Simulation summary

We ran PBEsol ΔSCF on r2SCAN+rVV10 geometries on a Si atom (bonded to 3 H and N) of intact adsorbed SiH3(NiPr2) on amorphous Al2O3 with a surface fluorine density of 7.2 nm⁻² (coverage 0.90 per nm²) (remark: not checked against measurements; one small patch, and a learned potential made the glass; the surface is metastable, as it has a lower form; a bond of the surface opens) and found that its shift in Si 2p3/2 binding energy from that of Si bonded to 3 H and N in SiH3(NiPr2) vapor is 1.30 eV.

We ran rev-vdW-DF2 on the transition state for diffusion of H into the ferromagnetic Ni(111) surface (2.1 H atoms/nm², between its most stable site on the surface and that up to 2.15 Å deep) and found that its largest shift in a host atom's position is 0.12 angstrom and its energy cost of distorting the host lattice is 0.20 eV.

We ran r²SCAN on an O vacancy next to 2 substitutional N on 2 neighboring O sites, near the interface of amorphous Al2O3 on amorphous InGaZn4O7 (0.2 Å into the amorphous Al2O3 from interface 1) (remark: one site in one model; the glass itself may hold the carrier; includes a wider rearrangement of the stack; the same calculation in HSE06 missed its lab check) and found that its (+3/+2) charge transition level above the VBM of amorphous InGaZn4O7 is 0.68 eV and its (+2/0) charge transition level above the VBM of amorphous InGaZn4O7 is 1.00 eV.

We ran r²SCAN on the recoil ejection of N from the surface of rearranged form of bare β-Si3N4(0001) (kick along the outward normal to the N atom, which has 3 N-Si bonds to the surface and lies 0.46 Å below the highest atom, 1.50 nm² cell at 0 K) (remark: on a coarse k-mesh that may miss the band edges) and found that its calculated slab Eg before the momentum kick is 3.23 eV.

We ran r²SCAN on shear displacement of 1/2[1-10] across the (111) slip plane in AlP (F-43m) (in the shuffle set) (remark: not checked against measurements) and found that its unstable SFE with both in-plane and out-of-plane relaxation is 1277 mJ/m² and its fractional slip displacement at the energy maximum, with lateral as well as normal relaxation is 0.5.

When an adlayer of SiH on Si-terminated TaSi2(10-12) (1.53 nm² cell) is calculated with optB88-vdW//rev-vdW-DF2 (remark: not checked against measurements; the surface itself rearranges; at best metastable in rev-vdW-DF2), the average formation energy per adsorbate with respect to SiH4 and H2 gases, 13.8 adsorbates/nm² is -0.03 eV and the average formation energy per adsorbate with respect to SiH4 and H2 gases, 14.4 adsorbates/nm² is 0.04 eV.

We ran transition-state theory on optB88-vdW//r2SCAN+rVV10 on bis(ethylcyclopentadienyl)ruthenium adsorbed on a full inhibitor layer of (dimethylamino)trimethylsilane (bound by SiMe3(NMe2) → SiC5H14N* + ½ H2; 2.0 per nm²), less one molecule per cell, on bare Mo(110) (1.54 nm² cell, gas at 10 Pa) (remark: not checked against measurements; with estimated vibrations) and found that its log10 θeq of the intact molecule at 250 °C, neglecting reactions is 0.0.

When a layer of H adatoms on Si-terminated PtSi (011) (axes b < a < c) (1.58 nm² cell) is calculated with optB88-vdW//rev-vdW-DF2 (remark: not checked against measurements), the E_f per adsorbate at 0.6 nm⁻² (average, referenced to H2(g)) is -0.64 eV, the E_f per adsorbate at 2.5 nm⁻² (average, referenced to H2(g)) is -0.64 eV, the E_f per adsorbate at 5.1 nm⁻² (average, referenced to H2(g)) is -0.63 eV, the E_f per adsorbate at 7.6 nm⁻² (average, referenced to H2(g)) is -0.39 eV, the E_f per adsorbate at 10.1 nm⁻² (average, referenced to H2(g)) is -0.28 eV and the E_f per adsorbate at 12.7 nm⁻² (average, referenced to H2(g)) is -0.14 eV.

We ran DD-r2SCAN on the point defect Hg_{Hf} in monoclinic HfO2 (P2_1/c) (net spin 1 μB at charge -3 and 0 μB at charge -4, in a metastable form at charge -3) (remark: one charge is never the lowest (negative U); it has rearranged away from the named sites; such barriers missed their lab check, and real ones can be far lower) and found that its classical activation energy for electron capture at charge -3, from the CC diagram is 0.06 eV and its Marcus-theory energy barrier to electron capture, initial charge -3 is 0.08 eV.

We ran r2SCAN with semicore states on an O atom (bonded to 3 Ga at 1.87 to 1.93 Å) in a-InGaZnO (In:Ga:Zn = 1:4:1) (defect-free, quenched sample 2) (remark: such values missed their lab check; a learned potential made the glass) and found that its C_Q(¹⁷O) is 5.28 MHz.

We ran DD-r2SCAN on the point defect V_{Si} in diamond cubic Si (in its lowest form at each charge) (remark: the spin is unsure) and found that its lowest principal value of the force dipole tensor at defect charge q = 0 (positive when it dilates the crystal) is -19.9 eV, its middle principal value of the elastic dipole tensor Pij at q = 0 (positive = expands the crystal) is -19.9 eV and its largest principal value of the elastic dipole tensor in charge state 0 (positive for lattice expansion) is 0.7 eV.

When an ordered monolayer of the alkyne C8H6 (R-C≡CH → RCC* + ½ H2, R = phenyl) on (0001) face of bare ruthenium is calculated with r2SCAN+rVV10 on rev-vdW-DF2 geometries (remark: not checked against measurements; a small difference, which magnifies errors), the incremental reaction energy per added molecule (3.17 → 3.97 nm⁻², negative if exothermic) is -3.1 eV and the incremental reaction energy per added molecule (3.97 → 4.54 nm⁻², negative if exothermic) is -2.2 eV.